DFT results

Within scalar-relativistic r²SCAN, an isolated neutral Ti–La atom pair (lowest-lying state found, unrestricted orbitals) is found to have an expectation value of the total spin-squared operator S² at r = 2.2 Å of 4.01. LuAlB4 in Pbam (at the r2SCAN equilibrium geometry, lattice constants ordered c < a < b) was studied in LAK, where its specific Sharvin conductance, (001) plane equals 0.463 ×10¹⁵ S/m², its specific Sharvin conductance, (100) plane equals 0.260 ×10¹⁵ S/m², its specific Sharvin conductance, (010) plane equals 0.260 ×10¹⁵ S/m², its specific Sharvin conductance, (110) plane equals 0.260 ×10¹⁵ S/m², its specific Sharvin conductance, (101) plane equals 0.421 ×10¹⁵ S/m² and its specific Sharvin conductance, (011) plane equals 0.449 ×10¹⁵ S/m². Brittle cleavage parallel to the (100) crystallographic plane of ZrN in Fm-3m (cleaved between atomic layers 2.29 Å apart, each surface terminated by both Zr and N) was studied in r²SCAN (remark: not checked against measurements), where its ideal work of separation to form two surfaces relaxed with (1×1) periodicity equals 3.18 J m-2, its rigid W_sep (both faces together, unrelaxed) equals 3.61 J m-2, its maximum traction under rigid separation equals 29.4 GPa, its displacement jump at peak traction equals 0.45 Å and its rigid decohesion energy per bond crossing the cleavage plane equals 1.19 eV. Within PBEsol on rescaled r²SCAN geometries, a free-standing [110] NW (diameter 0.6 nm) of TiAl in P4/mmm (indices of the four-atom cell, 5 atoms per repeat, as Al3Ti2) (remark: not checked against measurements) is found to have an energy ΔE above the bulk crystal at T = 0 K with Al metal as the reservoir for atoms in excess of stoichiometry of 1.315 eV per atom and an excess energy normalised by nominal surface area (T = 0 K, extra atoms referred to aluminum metal) of 2.00 J m-2. Within HSE06 ΔSCF on r²SCAN geometries, a Ga atom (neighbours O at 1.82, 1.83, 1.85 and 1.98 Å; nearest metal In at 3.09 Å; 2.33 Å from the defect) at interstitial H (charge +1; as a hydroxyl; nearest metals Ga at 2.3 Å, Zn at 2.5 Å, In at 2.7 Å, Ga at 2.7 Å and Zn at 2.8 Å) in amorphous InGaZnO_x (In/Ga/Zn molar ratio 2/1/1) (remark: not checked against measurements; a learned potential made the glass; without the cell's charged background, about 0.2 eV higher per unit of positive charge) is found to have a Ga 2p XPS binding energy shift vs. the mean over Ga atoms in the defect-free film of 0.36 eV. the surface dissociation step ScCl3* + * → ScCl2* + Cl* on Al/Sc-terminated Al3Sc(111) was studied in optB88-vdW//rev-vdW-DF2 (remark: the same calculation in rev-vdW-DF2 missed its lab check), where its forward barrier Ea,fwd, referenced to the adsorbed reactant equals 0.72 eV and its apparent activation energy relative to the gas-phase reactant equals -2.34 eV. Cl at the Ir/TaN coincidence phase boundary, (111) plane of Ir against the Ta-terminated (0001) plane of WC-type TaN (one impurity atom per 1.02 nm², near-coincidence match of 16:13 surface cells, in-plane rotation 13.9°, misfit accommodated by straining TaN 2.7% and 2.7%) was studied in RPBE (remark: the same calculation in r2SCAN missed its lab check; an idealized interface, with no sites tried inside the TaN; the conductor would break within itself first), where its solute-induced change in the work of separation per solute atom in the Rice-Wang model, solute on the Ir side after fracture (negative = embrittling) equals -4.76 eV. the gas-phase reaction Y(OAc)3 → Y(OAc)2 + OAc was studied in r²SCAN-D4//PBE0-D3(BJ) (remark: not checked against measurements; the functionals disagree widely), where its BDE at 298 K equals 552.6 kJ/mol. Within GGA-PBEsol, wurtzite GaN co-doped with Mg (6.25% of cation sites) and Mo (2.08% of cation sites) (0 GPa, Ga44Mg3MoN48 quasirandom supercell, single configuration, one polar domain) (remark: not checked against measurements) is found to have a stiffness matrix element C11 of 322 GPa, a stiffness matrix element C12 of 125 GPa, a stiffness matrix element C13 of 93 GPa, a stiffness matrix element C33 of 343 GPa and a stiffness matrix element C44 of 85 GPa. the reaction SiH2F* → SiH2* + F* on Si-terminated Mo3Si(110) was studied in rev-vdW-DF2 (remark: this method missed its lab check), where its forward barrier Ea,fwd, referenced to the adsorbed reactant equals 0.36 eV. gaseous SO2Br (name: bromodioxosulfur) was studied in binary-encounter-Bethe (BEB) theory on Hartree-Fock orbitals with an ωB97M-V threshold (remark: not checked against measurements), where its electron-impact ionization rate constant (Maxwellian EEDF, Te = 2 eV) equals 9.6e-17 m³/s, its electron-impact ionization rate constant (Maxwellian EEDF, Te = 3 eV) equals 1e-15 m³/s, its electron-impact ionization rate constant (Maxwellian EEDF, Te = 5 eV) equals 8.1e-15 m³/s and its electron-impact ionization rate constant (Maxwellian EEDF, Te = 10 eV) equals 4.9e-14 m³/s. The reaction B-C + NH3 → B-NH2 + H-C of one molecule with one B-C bond in a-SiBCN containing 8 at.% H (Si28B24N54C8H10 cell) (at one 1.72 Å bond picked for a low transition state, with the attacked B bonded to 1 N and 2 C, and the leaving C to 4 B at angles of 87°, 109° and 119° to the bond, at the transition state) was studied in r²SCAN+rVV10 (remark: the glass is a bond-switching model), where its Bader charge on B at the site of attack equals 2.19 e, its Bader charge on the leaving C atom equals -2.44 e, its q_Bader(N of the molecule) equals -1.52 e and its net atomic charge of the transferred H from Bader analysis equals 0.42 e.